Calculated properties

Calculations on CO2 in Ima2 (+1% biaxial strain in the (010) plane) with MACE-MPA-0 (machine-learned potential) yield an elastic strain energy of 1.705 meV per atom and a mean in-plane stress (negative in compression) of 2.798 GPa. With LDA, we obtain for CuGeAl2Te5 in P3m1 an average volume per atom of 24.1 Å³/atom. Calculations on Co7Ge6Hf4 in Im-3m (-0.75% biaxial strain in the (110) plane) with PBE yield an average volume per atom of 14.0 Å³/atom. With PET-MAD-S 1.6 (machine-learned potential), we obtain for Al3C3Lu in P63/mmc (on the lattice of ScAl3C3) a shear modulus (VRH average) of 151.4 GPa, a modulus of elasticity (Hill average) of 353.3 GPa, a stiffness matrix element C11 of 375.5 GPa, a stiffness matrix element C12 of 90.94 GPa, a stiffness matrix element C13 of 77.06 GPa and a stiffness matrix element C33 of 351.4 GPa. With PBE, we obtain for Ga2PSb in R3m (on the lattice of Ga2PAs) (remark: doubtful) a DOS within ~0.2 eV of E_F of 0.030 states/eV per atom. With PET-OMat-S (machine-learned potential), we obtain for Al6Au4Rb in P-6m2 (remark: without LO-TO splitting) a maximum zone-center phonon frequency (no LO-TO splitting) of 290 1/cm. With PBEsol, we obtain for La2MnFeO6 in R-3 (+1% uniaxial strain along [0001]) (remark: not the ground state) an average lateral strain of -0.264 %. Calculations on AlAs6GaIn4 in P3m1 with PET-OMAD-S (machine-learned potential) yield a shear modulus (VRH average) of 27.43 GPa, a modulus of elasticity (Hill average) of 70.70 GPa, a stiffness matrix element C11 of 93.76 GPa, a stiffness matrix element C12 of 41.39 GPa, a stiffness matrix element C13 of 29.03 GPa and a stiffness matrix element C33 of 115.9 GPa. With PBEsol+D3, we obtain for AsBr4Li in C2/m an average volume per atom of 25.1 Å³/atom. Calculations on Nb2S5 in I4/mmm with SevenNet-l3i5 (machine-learned potential) yield a shear modulus (VRH average) of 8.65 GPa, a modulus of elasticity (Hill average) of 24.59 GPa, a stiffness matrix element C11 of 61.02 GPa, a stiffness matrix element C12 of 59.15 GPa, a stiffness matrix element C13 of 39.63 GPa and a stiffness matrix element C33 of 74.74 GPa. Calculations on 2H-CuInO2 (+0.8% biaxial strain in the (11-20) plane) with PBEsol (remark: doubtful: the gap is so narrow that the bands may be inverted) yield a m_h* (harmonic average over directions) of 2.683 m_0. Calculations on an ultrathin sheet of GeSbScTe4 with PBEsol yield an in-plane ⟨Y_2D⟩ of 83.44 N/m. With HSE06, we obtain for Bi3Li2NaS6 in C2/m (-1.5% biaxial strain in the (010) plane) a computed VBM–CBM gap of 2.02 eV. Calculations on Co2La2O3Se2 in I4/mmm (spins alternating (101) planes) with PBEsol (remark: doubtful) yield a DOS within ~0.2 eV of E_F of 0.607 states/eV per atom and a relative energy (reference: run with ferromagnetic initial moments) of -80.43 meV per Co atom. Calculations on AuBr in Fm-3m with LDA yield a stiffness matrix element C44 of 3.69 GPa, a Poisson's ratio (Hill) of 0.476, a longitudinal acoustic velocity (polycrystalline average) of 2.813 km s⁻¹, a polycrystalline transverse sound velocity of 0.598 km s⁻¹ and a Debye characteristic temperature from elastic data of 73.09 K. Calculations on Nb2O7Pb2 pyrochlore with LDA yield an effective mass of electrons of 0.92 m_0.